binary-encounter-Bethe (BEB) theory on Hartree-Fock orbitals with an ωB97M-V threshold gives gaseous ReOCl3 (name: trichlorooxorhenium) (remark: not checked against measurements; Hartree-Fock's electronic state may differ from DFT's) a peak total electron-impact ionization cross section of 13.9 Å² and an electron energy at the peak of the ionization cross section of 78 eV.

binary-encounter-Bethe (BEB) theory on Hartree-Fock orbitals with an ωB97M-V threshold predicts that gaseous MgH(tBu) (name: (tert-butyl)hydridomagnesium) (remark: not checked against measurements) has a peak total electron-impact ionization cross section of 14.7 Å² and an electron energy at the peak of the ionization cross section of 66 eV.

binary-encounter-Bethe (BEB) theory on Hartree-Fock orbitals with an ωB97M-V threshold predicts that gaseous As2 (name: diarsenic) (remark: not checked against measurements) has a peak total electron-impact ionization cross section of 8.66 Å² and an electron energy at the peak of the ionization cross section of 50 eV.

binary-encounter-Bethe (BEB) theory on Hartree-Fock orbitals with an ωB97M-V threshold predicts that gaseous Ga(C5Me5) (name: (pentamethylcyclopentadienyl)gallium) (remark: not checked against measurements) has a peak total electron-impact ionization cross section of 27.4 Å² and an electron energy at the peak of the ionization cross section of 72 eV.